InPbTe2 [R-3m], (11-20) surface, 6.8 Å film; PBE; mean NN distance 3.092 Å; slab thickness between the outermost nuclei 4.370 Å; smallest interatomic separation 3.011 Å
VB2, (11-20) film, about 8 Å thick, with Mo for the outermost V; PBE; mean NN distance 1.896 Å; z_max − z_min of the atomic positions 6.144 Å; nearest-neighbor distance between a substituted site and the rest of the film 2.247 Å